Simulation summary

According to PW91, GeO8Si2Sn [Pm, No. 6] (remark: doubtful: it includes the strain energy of another functional's geometry) has an energy of mixing from SnSi3O8 and SnGe3O8 in the P2/m structure of 11.58 meV/atom.